Crystal	Theory	Energy with respect to the quartz polymorph [kJ/mol per T]
FER-SiO₂ at T = 220 K, p = 3 bar	PBE-D3(BJ)	10.3
AFI-type AlPO4 at 370 K and 3 bar	PBE-D3(BJ)	9.24